First-principles data

Compound & Method & Remark & Result \\
\hline
amorphous Si69Zr17Ba14 oxide & DFT (r2SCAN) & a learned potential made the glass & dielectric constant κ (static) 7.914 \\
non-crystalline Al24Zn10.8P5.2O59.9 & r²SCAN+rVV10 & a learned potential made the glass; this method failed its lab check; its conductivities tend to be low & κAF(600 K) 1.13 W/(m K) \\